When tetragonal Ru4GeSi3 (space group P4/mmm) is calculated with HISS, the electronic DOS in a window of about ±0.4 eV centered on the Fermi energy is 0.102 states/eV per atom.
We ran PBEsol on Sb substituting for Se (site 1 of 2) in Cu3PS2Se2 (space group Pmn21) (1 in 8) (remark: doubtful: the moment doesn't fit the electron count, so bands are partly filled on this k-mesh) and found that its total spin magnetic moment of the cell is 0.629 μ_B and its max. atomic spin moment ms is 0.100 μ_B.
When the trigonal Hf3TiBi2P2(11-20) surface (space group P3m1) (7.5 Å slab) is calculated with PBEsol, the E_vac − EF is 4.15 eV.
We ran r2SCAN+SOC on platinum on the germanium site in hexagonal Y5Ge3 (space group P63/mcm) (site fraction 1/12) (remark: doubtful: it includes the strain energy of another functional's geometry) and found that its substitutional energy is 0.14 eV.
When beryllium on the copper site (4-fold site) in paramelaconite (Cu4O3) (with 6.25% beryllium) is calculated with HSEsol, the electronic DOS in a window of about ±0.4 eV centered on the Fermi energy is 0.000 states/eV per atom, the total spin magnetic moment of the cell is 7 μ_B and the max. atomic spin moment ms is 0.714 μ_B.
We ran r2SCAN on the tetragonal Hf3Mn2Pd(101) surface (space group P4/mmm) (9.0 Å slab) and found that its magnetization M is 0.42 μB/atom.
When a neutral vacant sulfur site (next to 3 Ni and 1 S) in rhombohedral Ni3CuS8 (space group R-3) (supercell size: 24 atoms) is calculated with HSE06, the electronic DOS in a window of about ±0.4 eV centered on the Fermi energy is 0.357 states/eV per atom.
When cadmium at a substitutional site in hexagonal diamond silicon (space group P63/mmc) (site fraction 1/48) is calculated with r2SCAN, the unit-cell edge length a is 3.839 Å, the c-axis lattice parameter is 6.379 Å, the mean distance between the dopant and its 4 nearest neighbours is 2.527 Å and the ΔV/V (per-atom volumes) is 0.973 %.
We ran SevenNet-0 (machine-learned potential) on LiCu2TaS4 (space group P-42m) and found that its bulk modulus is 23 GPa.
When triclinic Sc8Te7Se5 (space group P1) is calculated with PBEsol, the atomic volume is 26.3 Å³ per atom.
We ran HSE06 on a slab cut parallel to the (10-11) plane of Ta2W3Mo2 (slab thickness of about 11 Å, indexed in the ordered cell, Ta atoms nearest the surface replaced with Ti) and found that its calculated E_gap is 0.00 eV.
We ran PBEsol on titanium on the indium site in zinc-blende indium antimonide (site fraction 1/16) (remark: doubtful: the moment doesn't fit the electron count, so bands are partly filled on this k-mesh) and found that its total spin magnetic moment of the cell is 0.750 μ_B and its max. atomic spin moment ms is 0.669 μ_B.